1. ordered In₀.₅Ga₀.₅Te (space group P4/mmm), at 3 GPa: LDA electronic DOS in a window of about ±0.2 eV centered on the Fermi energy 0.445 states/eV per atom
2. RbCu4P3 (space group R-3m): r²SCAN+D3(BJ)-ATM electronic DOS in a window of about ±0.2 eV centered on the Fermi energy 0.442 states/eV per atom
3. ZnHfPtPd (space group F4̄3m): TM electronic DOS in a window of about ±0.2 eV centered on the Fermi energy 0.511 states/eV per atom, average electron speed at the Fermi level 5.698 10⁵ m/s
4. Au₂CuPd₂Sn (space group R3m), on the lattice of Au2CuIn2Sn: PBEsol (remark: doubtful: a control may not isolate what it is meant to, or may not be quite as described) electronic DOS in a window of about ±0.2 eV centered on the Fermi energy 0.456 states/eV per atom
5. MoPt2-type WPt₂, +2% biaxial strain in the (001) plane: PBEsol+SOC electronic DOS in a window of about ±0.2 eV centered on the Fermi energy 0.577 states/eV per atom, average electron speed at the Fermi level 5.102 10⁵ m/s
6. rock-salt titanium nitride, +0.5% biaxial strain in the (001) plane: r2SCAN electronic DOS in a window of about ±0.2 eV centered on the Fermi energy 0.410 states/eV per atom, average electron speed at the Fermi level 7.230 10⁵ m/s, direction-averaged Drude plasma frequency 7.790 eV, ħω_p,ab 7.764 eV, c-axis Drude plasma frequency 7.841 eV, directionally averaged resistivity–mean free path product 6.072 10⁻¹⁶ Ω m²; vs experiment: unstrained TiN (Fm-3m): plasma energy 7 eV
7. B19 MoRh (space group Pmma), +2.4% uniaxial strain along [010]: HISS electronic DOS in a window of about ±0.2 eV centered on the Fermi energy 0.605 states/eV per atom, average electron speed at the Fermi level 6.238 10⁵ m/s, σ_uniaxial (tensile > 0) 11.08 GPa
8. Ga₂Al₂N₃P (space group P3m1), +1.6% biaxial strain in the (0001) plane: r2SCAN electronic DOS in a window of about ±0.2 eV centered on the Fermi energy 0.033 states/eV per atom, E(ε) − E(0) 6.534 meV atom⁻¹, direction-averaged in-plane stress σip (positive for tension) 5.024 GPa